Simulation summary

Calculations on a neutral nickel vacancy (V$_{Ni}$) (site 1 of 2) in CoNi$_{3}$Si$_{8}$ (No. 65) (supercell size: 24 atoms, reference: pure elements) with PBE yield a formation energy of 2.43 eV.

Calculations on Sn3SiGe2N8 (Pm) with MACE-MPA-0+D3(BJ) (machine-learned potential) yield a volume of 14.2 Å³ per atom.

With PBE, we obtain for antimony at a substitutional site (Sb$_{Se}$) in trigonal Se (No. 152) (1 in every 27 substituted) (remark: doubtful) a substitution energy of -0.22 eV.

Calculations on Mg$_{2}$CdO$_{3}$ (No. 164) with r2SCAN yield a volume of 10.5 Å³ per atom.

With PBE, we obtain for a (110) slab of CsCl-type TiRu (4.4 Å slab) a mean distance to the nearest neighbour of 2.530 Å, a distance between the film's outermost nuclei of 2.101 Å and a shortest distance between two atoms of 2.530 Å.

Calculations on Sr substituting for Th (8-fold site) in Th5Bi3 (P63/mcm) (1 in 20) with PBEsol yield a density of states within about 0.4 eV of the Fermi level of 1.202 states/eV per atom.

Calculations on Zn$_{4}$HfSnO$_{8}$ (No. 216) with PBE yield a volume of 12.0 Å³ per atom.

Calculations on a (110) slab of chalcopyrite CuAlS$_{2}$ (9.4 Å slab) with LDA yield an electron affinity of 4.32 eV.

Calculations on a neutral lead vacancy (V$_{Pb}$) in rock-salt PbS (supercell size: 32 atoms) with r2SCAN yield a mean outward shift of the defect site's first shell of neighbours of 0.064 Å and a largest shift of a host atom of 0.079 Å.

Calculations on a (001)-oriented film of ScN (thickness ~9 Å, In replacing the outermost Sc atoms) with TPSS yield an electron affinity of 3.47 eV.

With HSE06@PBE, we obtain for a (11$\bar{2}$0) slab of Na$_{2}$Li$_{2}$TeSe (No. 160) (9.4 Å slab) a theoretical smallest direct gap of 2.980 eV.

Calculations on an atomically thin sheet of AlScO$_{3}$ (No. 156) (thickness 1 layer) with vdW-DF (remark: doubtful) yield an ionization energy of 8.83 eV.

Calculations on a neutral copper vacancy (V$_{Cu}$) in YCu$_{2}$ (No. 74) (in the yttrium-rich limit, using a cell of 24 atoms) with PBEsol yield a formation energy of 0.68 eV.

Calculations on the (010) surface of Nb2AsP (Imm2) (5.1 Å film) with RPBE (remark: doubtful: it includes the strain energy of another functional's geometry) yield a surface energy of 2.31 J/m².

Calculations on a (11$\bar{2}$0) slab of PbSnSe$_{2}$ (No. 166) (17.3 Å slab) with PBE yield an electron affinity of 3.92 eV.

With PBEsol, we obtain for neutral selenium on the sulfur site (Se$_{S}$) (site 2 of 2) in Cd$_{4}$S$_{2}$SeTe (No. 160) (supercell size: 32 atoms) a mean outward shift of the defect site's first shell of neighbours of 0.079 Å and a largest shift of a host atom of 0.112 Å.

With PBEsol, we obtain for the (110) surface of V2W3 (C2/m) (4.1 Å film) a work function of 4.48 eV.

With r2SCAN+D3(BJ), we obtain for NaScZn$_{4}$N$_{4}$ (No. 10) a hole mass (harmonic mean over directions) of 0.388 m_e, a shear modulus (Hill average) of 88.14 GPa, a Young's modulus (Hill average) of 219.0 GPa, a Poisson's ratio (Hill average) of 0.242 and a longitudinal speed of sound in a polycrystal of 6.722 km/s.

With LDA, we obtain for a (0001) slab of Mo$_{3}$InTe$_{3}$ (No. 176) (9.1 Å slab) (remark: doubtful: it includes the strain energy of another functional's geometry) a surface energy of 1.04 J/m².

Calculations on an atomically thin sheet of InGaS$_{2}$ with r2SCAN (remark: doubtful) yield an electron affinity of 4.24 eV.

With PET-MAD-S 1.6 (machine-learned potential), we obtain for TaSbNbVO$_{10}$ (No. 6) a volume of 15.3 Å³ per atom.

Calculations on SrHCl (No. 129) with HSE06@PBE yield a theoretical band gap of 5.13 eV.

With HSE06, we obtain for Al$_{6}$Sb$_{4}$AsP (No. 21) a theoretical band gap of 1.54 eV.

With HSE06, we obtain for the (0001) surface of Rh2O3 (R-3c) (9.4 Å film) an ionization energy of 6.09 eV.

With PBEsol, we obtain for a neutral In-on-Zr antisite (site 1 of 2) in ScInZr2N4 (R3m) (32-atom cell, from the pure elements) a formation energy of 5.56 eV.

With PBEsol, we obtain for platinum on the nickel site (Pt$_{Ni}$) (site 2 of 3) in Ni$_{3}$CuAl$_{4}$ (No. 123) (1 in every 12 substituted) a density of states within about 0.4 eV of the Fermi level of 0.319 states/eV per atom.

Calculations on TaCl$_{4}$ (No. 12) with HSE06 yield a theoretical band gap of 2.09 eV.

Calculations on silicon on the scandium site (Si$_{Sc}$) in ScAl$_{2}$N$_{3}$ (No. 186) (1 in every 6 substituted) with PBEsol yield a lattice constant a of 3.216 Å, a lattice constant c of 15.21 Å, a mean distance from the doped site to its 4 nearest neighbours of 1.754 Å and a change in volume per atom of -2.525 %.

With r2SCAN, we obtain for a (110) slab of InAlGaAs$_{3}$ (No. 20) (16.5 Å slab) an electron affinity of 4.32 eV.

Calculations on InI (Cmcm) with PBEsol yield a theoretical band gap of 1.12 eV.

With HSE06@PBE, we obtain for a (0001)-oriented film of SiO$_{2}$ (≈13-Å-thick layer) a theoretical band gap of 5.72 eV.

Calculations on a (11$\bar{2}$0) slab of CoZn (No. 187) (6.4 Å slab) with PBEsol yield a mean distance to the nearest neighbour of 2.376 Å, a distance between the film's outermost nuclei of 5.343 Å and a shortest distance between two atoms of 2.274 Å.